First-principles data

- monoclinic zirconia (P21/c, monoclinic), Cd_Zr, total magnetic moment 2 μB for q = +2 and 1 μB for q = +1: r²SCAN (remark: the same atoms are lower as another defect; one charge would lose its carrier to a band; depends on the cell's size; such values missed their lab check) effective phonon energy ħΩ in charge state +2, along the +2/+1 configuration coordinate 28 meV, structural relaxation energy of the q = +1 state from the atomic positions of the q = +2 state 0.32 eV, electron–phonon coupling strength (Huang–Rhys factor) in charge state +1, from the geometry of charge state +2 4.6, effective phonon energy ħΩ in charge state +1, along the +2/+1 configuration coordinate 34 meV, full width at half maximum of the emission band at 0 K for electron capture at charge +2 0.38 eV